First-principles data

Compound	Case	Method	Remark	Thermochemical threshold energy at 0 K [eV]
gas-phase dissociative ionization e⁻ + SiH3(NsBu2) → SiH2(NsBu2)⁺ + H + 2 e⁻	-	B2GP-PLYP-D3(BJ)//ωB97X-D3(BJ)	not checked against measurements	9.54
gas-phase ion-pair formation e⁻ + In(vinyl)2 → In(vinyl)⁺ + C2H3⁻ + e⁻	-	ωB97M-V//ωB97X-D3(BJ)	not checked against measurements	8.23
gas-phase ion-pair formation e⁻ + AgCl(PMe3) → AgCl⁻ + PMe3⁺ + e⁻	-	B2GP-PLYP-D3(BJ)//ωB97X-D3(BJ)	not checked against measurements	8.16
dissociative ionization of gas-phase BHCl2 by electron impact to give BHCl⁺ + Cl + 2e⁻	-	PBE0-D3(BJ)//ωB97X-D3(BJ)	not checked against measurements	12.87
dissociative electron attachment to gas-phase MoO2ClI yielding MoOClI⁻ + O	-	r²SCAN-D4//ωB97X-D3(BJ)	not checked against measurements	4.36
the gas-phase dissociative electron attachment e⁻ + BOI → BI⁻ + O	-	ωB97M-V//ωB97X-D3(BJ)	not checked against measurements	7.99
the gas-phase dissociative electron attachment e⁻ + ScH(OMe)2 → Sc(OMe)2 + H⁻	-	r²SCAN-D4//ωB97X-D3(BJ)	not checked against measurements	2.28
H⁺ fragment ion production via e⁻ + Mo(O)HCl → MoOCl + H⁺ + 2e⁻ in the gas phase	-	PBE0-D3(BJ)//ωB97X-D3(BJ)	not checked against measurements	16.44
dissociative ionization of gas-phase SiFBr3 by electron impact to give SiBr3⁺ + F + 2e⁻	-	ωB97M-V//ωB97X-D3(BJ)	not checked against measurements	13.96
gas-phase dissociative electron attachment e⁻ + InMe(nBu) → InMe⁻ + nBu	-	B2GP-PLYP-D3(BJ)//ωB97X-D3(BJ)	not checked against measurements	0.76
reaction SiFCl2I(g) + e⁻ → SiFCl2(g) + I⁻(g)	-	r²SCAN-D4//ωB97X-D3(BJ)	not checked against measurements	0.08
gas-phase dissociative ionization e⁻ + Ru(Me-amd)(CO)2 → Ru(CO)2 + Me-amd⁺ (rearranged) + 2 e⁻	Me-amd: N,N'-dimethylacetamidinato	r²SCAN-D4//ωB97X-D3(BJ)	not checked against measurements	12.17
the gas-phase dissociative ionization e⁻ + TiCl(NH3) → TiCl⁺ + NH3 + 2 e⁻	-	PBE0-D3(BJ)//ωB97X-D3(BJ)	not checked against measurements; a ground state's spin is unsure	8.17
reaction TiCl3(NH3)(g) + e⁻ → TiCl2(NH3)(g) + Cl⁻(g)	-	ωB97M-V//ωB97X-D3(BJ)	not checked against measurements	0.83
capture of a free electron by vapor-phase TaCl5(NH3) with dissociation to TaCl5⁻ + NH3	-	PBE0-D3(BJ)//ωB97X-D3(BJ)	not checked against measurements	-1.31
gas-phase dissociative ionization e⁻ + Sb2 → Sb⁺ + Sb + 2 e⁻	parent molecule: diantimony	B2GP-PLYP-D3(BJ)//ωB97X-D3(BJ)	not checked against measurements; an atom's spin-orbit lowering may be too small	11.55